| crystal | case | functional | remark | result |
|---|---|---|---|---|
| amorphous form of Ga2O3 | Ga atom (bonded to 6 O; 3.67 Å from the defect) at interstitial H (charge -1; as H on metal; nearest metals Ga at 1.6 Å, Ga at 2.5 Å, Ga at 2.6 Å, Ga at 2.8 Å and Ga at 3.7 Å) | r2SCAN | such values missed their lab check; a learned potential made the glass; usually not the lowest form at this charge; includes a lasting rearrangement of the glass | quadrupole coupling C_Q of ⁷¹Ga -22.0 MHz; field-gradient asymmetry η 0.22 |
| amorphous form of InGaZnO4 | Ga atom (bonded to 5 O; 3.25 Å from the defect) at interstitial H (charge -1; as a hydroxyl; nearest metals Zn at 2.3 Å, Zn at 2.5 Å, Zn at 2.6 Å, In at 2.7 Å and Ga at 3.3 Å) | LAK on r2SCAN geometries | such values missed their lab check; a learned potential made the glass; it may ionize in a larger cell; metals trap two of the electrons, and in HSE06 such forms are almost never as stable as charge +1 | quadrupole coupling C_Q of ⁷¹Ga 11.3 MHz |
| amorphous InGaZnO_x (In/Ga/Zn molar ratio 1/2/1) | Ga atom (bonded to 4 O; 2.52 Å from the defect) at interstitial H (charge -1; as a hydroxyl; nearest metals Zn at 2.4 Å, Ga at 2.5 Å, Zn at 2.6 Å, Ga at 2.7 Å and Zn at 2.7 Å) | LAK on r2SCAN geometries | such values missed their lab check; a learned potential made the glass; it may ionize in a larger cell; metals trap two of the electrons, and in HSE06 such forms are almost never as stable as charge +1 | quadrupole coupling C_Q of ⁷¹Ga 20.9 MHz |
| amorphous InGaZnO_x (In/Ga/Zn molar ratio 1/3/2) | Ga atom (bonded to 4 O; 2.73 Å from the defect) at interstitial H (charge -1; as a hydroxyl; nearest metals Ga at 2.3 Å, Zn at 2.6 Å, Ga at 2.7 Å, Zn at 2.9 Å and Zn at 3.3 Å) | HSE06 on r2SCAN geometries | such values missed their lab check; a learned potential made the glass; metals trap two of the electrons, and in HSE06 such forms are almost never as stable as charge +1 | quadrupole coupling C_Q of ⁷¹Ga 21.1 MHz |
| a-Ga-Zn-O (cation ratio Ga:Zn = 1:5) | Ga atom (bonded to 4 O; 3.65 Å from the defect) at an O vacancy holding one H (charge +1; as H on metal; the missing O was bonded to 1 Ga and 3 Zn; nearest metals Zn at 1.5 Å, Zn at 2.1 Å, Zn at 2.1 Å, Ga at 2.4 Å and Zn at 3.4 Å) | LAK on r2SCAN geometries | such values missed their lab check; a learned potential made the glass; the sign means little, as η is near 1 | quadrupole coupling C_Q of ⁷¹Ga -5.6 MHz |